Calculated properties

DFT-PBE gives Ag2ZnPbS4 (I-42m) (+1.2% biaxial strain in the (100) plane) an energy relative to the unstrained cell of 0.905 meV/atom and a mean in-plane stress, positive in tension of 0.528 GPa.
PET-OMAD-S (machine-learned potential) gives ordered Cd0.2Zn0.8S (R3m) (-2.4% biaxial strain in the (0001) plane) an energy relative to the unstrained cell of 10.27 meV/atom and a mean in-plane stress, positive in tension of -3.467 GPa.
GFN1-xTB (tight binding) gives ordered BiTe0.25Se0.75 (R-3m) (+1% biaxial strain in the (0001) plane) (remark: doubtful: it relaxed to a cell whose proportions differ from the given one's by over 8%) an energy relative to the unstrained cell of 1.803 meV/atom and a mean in-plane stress, positive in tension of 1.259 GPa.
MACE-MPA-0 (machine-learned potential) gives Y2Sc3N5 (C2/m) (+1.6% uniaxial strain along [100], other dimensions held) an energy relative to the unstrained cell of 4.101 meV/atom and a uniaxial stress, positive in tension of 6.310 GPa.
MACE-MPA-0 (machine-learned potential) predicts that Ta2Al3C4 (P63/mmc) (+2% biaxial strain in the (11-20) plane) has an energy relative to the unstrained cell of 10.94 meV/atom and a mean in-plane stress, positive in tension of 7.553 GPa.
PET-OMAD-S (machine-learned potential) predicts that ordered Ge0.9Si0.1 (I-4m2) (+3.38% shear strain between [001] and [110]) has an energy relative to the unstrained cell of 4.083 meV/atom and a shear stress of 1.703 GPa.
MACE-MPA-0 (machine-learned potential) gives Ti2CuAl3 (Cm) (+1.5% biaxial strain in the (010) plane) an energy relative to the unstrained cell of 2.928 meV/atom and a mean in-plane stress, positive in tension of 1.984 GPa.
CHGNet 0.3.0 (machine-learned potential) gives a two-dimensional (2D) nanosheet of TaS2 (+2% biaxial strain in its plane) an energy relative to the unstrained cell of 6.702 meV/atom and a mean in-plane stress, positive in tension of 1.618 N/m.
SevenNet-0 (machine-learned potential) predicts that Ba8As4OH2 (I4/mmm) (+1% uniaxial strain along [001]) has an energy relative to the unstrained cell of 0.506 meV/atom and a uniaxial stress, positive in tension of 0.505 GPa.
rev-vdW-DF2 predicts that zinc-blende GaAs (F-43m) (+2% biaxial strain in the (001) plane) has an energy relative to the unstrained cell of 5.689 meV/atom and a mean in-plane stress, positive in tension of 1.910 GPa.
AM05 predicts that CaMgAsI (Pmm2) (+3% biaxial strain in the (001) plane, other dimensions held) has an energy relative to the unstrained cell of 10.45 meV/atom and a mean in-plane stress, positive in tension of 1.485 GPa.
SevenNet-l3i5+D3(BJ) (machine-learned potential) predicts that ordered Y3Ta0.5Nb0.5O7 (C2/m) (+1.5% biaxial strain in the (010) plane) has an energy relative to the unstrained cell of 5.862 meV/atom and a mean in-plane stress, positive in tension of 4.627 GPa.